{"formula": "IGZO", "sg": "P2/m", "case": "substitutional F impurity at the O site complexed with a substitutional N impurity at the O site, Ga and Zn ordered in rows, charge 0, on the O site with 2 Ga at 1.88 to 2.15 Å and 2 Zn at 1.97 Å and the O site with 2 Ga at 1.89 to 1.90 Å and 2 Zn at 1.99 to 2.34 Å, atom: Ga with 1 N at 1.90 Å and 4 O at 1.90 to 2.32 Å, 1.9 Å from the defect", "xc": "PBEsol ΔSCF on r2SCAN geometries", "remark": "such values missed their lab check, which had only other elements", "Ga 2p core-level shift (CLS) referenced to the ideal bulk crystal [eV]": -0.37}
{"formula": "amorphous InGaZnO_x (In/Ga/Zn molar ratio 1/2/1)", "case": "Ga atom (neighbours O at 1.85, 1.92, 1.93 and 2.03 Å; H at 1.67 Å; nearest metal Zn at 2.84 Å; 1.67 Å from the defect) at interstitial H (charge -1; as H on metal; nearest metals Ga at 1.7 Å, Zn at 1.7 Å, Ga at 2.5 Å, Zn at 2.7 Å and Ga at 3.0 Å)", "xc": "HSE06 ΔSCF on r2SCAN geometries", "remark": "not checked against measurements; a learned potential made the glass; usually not the lowest form at this charge; includes a lasting rearrangement of the glass; without the cell's charged background, about 0.2 eV higher per unit of positive charge", "Ga 2p binding energy relative to the average for gallium in the defect-free film [eV]": 0.13}
{"formula": "a-Ga2O3", "case": "Ga atom (with a share of the trapped electrons; neighbours O at 1.89, 1.94 and 1.95 Å; nearest metal Ga at 2.49 Å; 1.63 Å from the defect) at an O vacancy holding one H (charge -1; as H on metal; the missing O was bonded to 3 Ga; nearest metals Ga at 1.6 Å, Ga at 1.6 Å, Ga at 2.1 Å, Ga at 3.3 Å and Ga at 3.4 Å)", "xc": "LAK ΔSCF on r2SCAN geometries", "remark": "not checked against measurements; a learned potential made the glass; metals trap two of the electrons, and in HSE06 such forms are almost never as stable as charge +1; without the cell's charged background, about 0.2 eV higher per unit of positive charge", "Ga 2p binding energy relative to the average for gallium in the defect-free film [eV]": -0.18}
{"formula": "amorphous InGaZnO_x (In/Ga/Zn molar ratio 1/1/2)", "case": "Ga atom (neighbours O at 1.83, 1.91, 1.99, 2.03 and 2.20 Å; nearest metal Zn at 2.98 Å; 2.49 Å from the defect) at an O vacancy (charge +2; the missing O was bonded to 1 In, 1 Ga and 2 Zn; nearest metals Zn at 1.7 Å, In at 2.3 Å, Ga at 2.5 Å, Zn at 3.1 Å and Zn at 3.3 Å)", "xc": "LAK ΔSCF on r2SCAN geometries", "remark": "not checked against measurements; a learned potential made the glass; includes a lasting rearrangement of the glass; without the cell's charged background, about 0.2 eV higher per unit of positive charge", "Ga 2p binding energy relative to the average for gallium in the defect-free film [eV]": 0.34}
{"formula": "zinc-blende gallium phosphide", "case": "missing P atom, charge -1, atom: Ga with 3 P at 2.38 to 2.58 Å and 1 Ga at 2.77 Å, 2.0 Å from the defect", "xc": "HSE06 ΔSCF on r2SCAN geometries", "remark": "such values missed their lab check, which had only other elements", "Ga 2p core-level shift (CLS) referenced to the ideal bulk crystal [eV]": -0.54}
{"formula": "amorphous GaZnO_x (Ga/Zn = 5/1)", "case": "Ga atom (neighbours O at 1.90, 1.90, 1.97 and 2.09 Å; H at 1.56 Å; nearest metal Ga at 2.92 Å; 1.56 Å from the defect) at interstitial H (charge -1; as H on metal; nearest metals Ga at 1.6 Å, Ga at 2.5 Å, Ga at 2.8 Å, Ga at 3.0 Å and Ga at 3.3 Å)", "xc": "r2SCAN ΔSCF", "remark": "not checked against measurements; a learned potential made the glass; usually not the lowest form at this charge; without the cell's charged background, about 0.2 eV higher per unit of positive charge", "Ga 2p binding energy relative to the average for gallium in the defect-free film [eV]": -0.66}
{"formula": "amorphous InGaZnO_x (In/Ga/Zn molar ratio 3/2/1)", "case": "Ga atom (neighbours O at 1.88, 1.89, 1.92 and 2.00 Å; H at 1.70 Å; nearest metal Zn at 3.02 Å; 1.7 Å from the defect) at an O vacancy holding one H (charge -1; as H on metal; the missing O was bonded to 2 In and 2 Ga; nearest metals In at 2.0 Å, In at 2.3 Å, Ga at 2.3 Å, Ga at 2.3 Å and In at 2.9 Å)", "xc": "LAK ΔSCF on r2SCAN geometries", "remark": "not checked against measurements; a learned potential made the glass; it may ionize in a larger cell; metals trap two of the electrons, and in HSE06 such forms are almost never as stable as charge +1; without the cell's charged background, about 0.2 eV higher per unit of positive charge", "Ga 2p binding energy relative to the average for gallium in the defect-free film [eV]": 0.41}
{"formula": "amorphous GaZnO_x (Ga/Zn = 1/2)", "case": "Ga atom (with a share of the trapped electrons; neighbours O at 1.90, 1.92 and 1.94 Å; nearest metal Ga at 2.55 Å; 2.93 Å from the defect) at interstitial H (charge -1; as a hydroxyl; nearest metals Zn at 2.5 Å, Zn at 2.7 Å, Zn at 2.8 Å, Ga at 2.9 Å and Ga at 3.0 Å)", "xc": "LAK ΔSCF on r2SCAN geometries", "remark": "not checked against measurements; a learned potential made the glass; it may ionize in a larger cell; metals trap two of the electrons, and in HSE06 such forms are almost never as stable as charge +1; without the cell's charged background, about 0.2 eV higher per unit of positive charge", "Ga 2p binding energy relative to the average for gallium in the defect-free film [eV]": -1.29}